Simulation summary

| Crystal | Space group | Functional | Remark | Result |
|---|---|---|---|---|
| ZrGeSiO6 | P312 | r²SCAN | - | formation energy -2.79 eV per atom |
| ThNi2Ir3 | P6/mmm, #191 | r²SCAN | metallic, and in good metals electrons carry most of the heat | Debye mean of the sound speeds 2.76 km/s; highest sound speed in any direction 5.00 km/s; lowest sound speed in any direction 2.28 km/s; acoustic impedance of a polycrystal 77.0 MRayl; least lattice thermal conductivity at 300 K by Cahill's model 0.78 W/(m K) |
| Cs5Li3Al6TiF30 | Cm | r²SCAN | - | volume 15.4 Å³ per atom |
| Ru2O5 | C2/c | HSE | - | theoretical band gap 1.10 eV |